First-principles data

## rhombohedral YScPd4Sn2 (11-20) surface (No. 166), thickness t = 6.9 Å
PET-OMAD-S (machine-learned potential) results
surface energy γ: 1.13 J m⁻²

## orthorhombic AgCo2NiF8 (010) surface (No. 65), thickness t = 10.2 Å
HSEsol results
remark: not the ground state; doubtful: it includes the strain energy of another functional's geometry
surface energy γ: 0.31 J m⁻²

## hexagonal Ta2Ni3Ge (10-10) surface (No. 194), thickness t = 4.2 Å
DFT-r2SCAN results
surface energy γ: 2.73 J m⁻²

## tetragonal Ti2Co (110) surface (No. 139), thickness t = 10.4 Å
SevenNet-l3i5 (machine-learned potential) results
surface energy γ: 1.57 J m⁻²

## tetragonal TiTa2 (110) surface (No. 139), thickness t = 9.3 Å
EAM (force field) results
surface energy γ: 1.79 J m⁻²

## rhombohedral InAl4P4As (11-20) surface (No. 160), thickness t = 5.9 Å
PET-OMAD-S+D3(BJ) (machine-learned potential) results
surface energy γ: 1.18 J m⁻²

## LaPTe (Pnma), (010) surface, 8.0 Å film
r²SCAN+D4 results
surface energy γ: 0.81 J m⁻²

## orthorhombic Ag2ZnF5 (001) surface (No. 63), thickness t = 10.6 Å
DFT-HSE06 results
remark: doubtful: it includes the strain energy of another functional's geometry
surface energy γ: 0.08 J m⁻²

## rhombohedral SrMg2Pt (11-20) surface (No. 160), thickness t = 6.9 Å
r²SCAN+SOC results
remark: doubtful: it includes the strain energy of another functional's geometry
surface energy γ: 0.76 J m⁻²

## trigonal Cu2Al (10-10) surface (No. 164), thickness t = 10.7 Å
DFT (LDA) results
remark: doubtful: it includes the strain energy of another functional's geometry
surface energy γ: 1.87 J m⁻²

## monoclinic AuTe2Cl (010) surface (No. 8), thickness t = 6.0 Å
vdW-DF2 results
remark: doubtful: it includes the strain energy of another functional's geometry
surface energy γ: 0.37 J m⁻²

## cubic MgPtAs (110) surface (No. 216), thickness t = 10.7 Å
vdW-DF-cx results
remark: doubtful: it includes the strain energy of another functional's geometry
surface energy γ: 1.08 J m⁻²

## rhombohedral Ta2VC2 (11-20) surface (No. 166), thickness t = 9.2 Å
HISS+SOC results
remark: doubtful: it includes the strain energy of another functional's geometry
surface energy γ: 3.75 J m⁻²

## tetragonal B2CS (110) surface (No. 122), thickness t = 8.8 Å
MACE-MPA-0+D3(BJ) (machine-learned potential) results
surface energy γ: 1.10 J m⁻²

## In2AsSb (Pmc21), (110) surface, 11.6 Å film
DFT-PBEsol results
surface energy γ: 0.43 J m⁻²

## orthorhombic CaZrO3 (010) surface (No. 63), thickness t = 5.2 Å
DFT (LDA) results
remark: doubtful: it includes the strain energy of another functional's geometry
surface energy γ: 1.72 J m⁻²

## hexagonal Ta2RuN3 (10-10) surface (No. 189), thickness t = 8.9 Å
PET-OMAD-S (machine-learned potential) results
surface energy γ: 3.13 J m⁻²

## RbK2OsO4 (I-4m2), (100) surface, 12.7 Å film
DFT-r2SCAN results
remark: doubtful: the reference from which the result counts may be unsound
surface energy γ: 0.48 J m⁻²

## Hf5Zn3 (P4/mmm), (110) surface, 4.5 Å film
DFT-r2SCAN results
surface energy γ: 1.99 J m⁻²

## tetragonal Ir2Rh (001) surface (No. 141), thickness t = 22.9 Å
optB88-vdW results
remark: doubtful: it includes the strain energy of another functional's geometry
surface energy γ: 2.95 J m⁻²

## tetragonal CaRhGa3 (100) surface (No. 107), thickness t = 10.5 Å
r²SCAN+rVV10 results
surface energy γ: 1.23 J m⁻²

## monoclinic Ti2NiAs (010) surface (No. 11), thickness t = 5.4 Å
DFT-HSE06 results
remark: doubtful: it includes the strain energy of another functional's geometry
surface energy γ: 2.06 J m⁻²

## monoclinic Mg2PdAu6 (010) surface (No. 12), thickness t = 3.9 Å
DFT-HSE06 results
remark: doubtful: it includes the strain energy of another functional's geometry
surface energy γ: 1.13 J m⁻²

## tetragonal VN (110) surface (No. 109), thickness t = 5.6 Å
DFT (LDA) results
remark: doubtful: it includes the strain energy of another functional's geometry
surface energy γ: 3.84 J m⁻²